Computed values

formula  symmetry  method  remark  result  measured
TaSiC$_2$  P3m1, trigonal  PET-MAD-S 1.6 (machine-learned potential)  -  C$_{44}$ 85.77 GPa; Poisson's ratio from the Hill-averaged bulk and shear moduli 0.270; aggregate compressional wave velocity V$_P$ 6.801 km/s; transverse elastic wave velocity in the polycrystal 3.817 km/s; Debye characteristic temperature from elastic data 549.3 K  -
ordered PbTe$_{0.5}$S$_{0.5}$  P4/mmm, tetragonal  PET-OMat-S (machine-learned potential)  -  C$_{44}$ 12.73 GPa; Poisson's ratio from the Hill-averaged bulk and shear moduli 0.291; aggregate compressional wave velocity V$_P$ 3.190 km/s; transverse elastic wave velocity in the polycrystal 1.731 km/s; Debye characteristic temperature from elastic data 182.0 K  -
AuAgSn$_2$  P3m1, trigonal  PET-OMat-S (machine-learned potential)  -  C$_{44}$ 19.67 GPa; Poisson's ratio from the Hill-averaged bulk and shear moduli 0.407  -
wurtzite InAs  P63mc  DFT (PBE)  doubtful  C$_{44}$ 19.90 GPa; Poisson's ratio from the Hill-averaged bulk and shear moduli 0.294; empirical Vickers hardness estimate 3.493 GPa; aggregate compressional wave velocity V$_P$ 3.858 km/s; transverse elastic wave velocity in the polycrystal 2.085 km/s; Debye characteristic temperature from elastic data 223.9 K  InAs (F-43m): Poisson's ratio 0.3, longitudinal speed of sound 4.35 km/s, transverse speed of sound 2.35 km/s; InAs (sphalerite, F-43m): Vickers hardness 3.3 GPa; InAs (zinc blende, F-43m): Debye temperature 247 K
Ba$_2$InPO$_6$  P4/mmm, tetragonal  PET-OMAD-S (machine-learned potential)  -  C$_{44}$ 70.01 GPa  -
TiSiC$_2$  P3m1, trigonal  PET-OMAD-S (machine-learned potential)  -  C$_{44}$ 45.76 GPa; Poisson's ratio from the Hill-averaged bulk and shear moduli 0.312; aggregate compressional wave velocity V$_P$ 8.912 km/s; transverse elastic wave velocity in the polycrystal 4.655 km/s; Debye characteristic temperature from elastic data 685.0 K  -
In$_3$I$_2$Br  P-6m2, hexagonal  PET-OMAD-S (machine-learned potential)  -  C$_{44}$ 12.38 GPa  -
antifluorite diiridium phosphide  -  AM05  -  C$_{44}$ 53.44 GPa; Poisson's ratio from the Hill-averaged bulk and shear moduli 0.348; aggregate compressional wave velocity V$_P$ 5.236 km/s; transverse elastic wave velocity in the polycrystal 2.525 km/s; Debye characteristic temperature from elastic data 350.5 K  -
YSc$_2$AlN$_4$  R3m, rhombohedral  PET-OMAD-S (machine-learned potential)  -  C$_{44}$ 121.8 GPa; Poisson's ratio from the Hill-averaged bulk and shear moduli 0.234; aggregate compressional wave velocity V$_P$ 8.664 km/s; transverse elastic wave velocity in the polycrystal 5.105 km/s; Debye characteristic temperature from elastic data 753.0 K  -
InAsO4  P3121  MACE-MPA-0 (machine-learned potential)  -  C$_{44}$ 14.88 GPa; Poisson's ratio from the Hill-averaged bulk and shear moduli 0.232; aggregate compressional wave velocity V$_P$ 2.995 km/s; transverse elastic wave velocity in the polycrystal 1.768 km/s; Debye characteristic temperature from elastic data 225.3 K  -
TiVCr$_2$C$_2$  P4mm, tetragonal  SevenNet-0 (machine-learned potential)  -  C$_{44}$ 37.23 GPa  -
Zn$_3$HgSeTe$_3$  R3m, rhombohedral  Stillinger-Weber (force field)  -  C$_{44}$ 19.20 GPa  -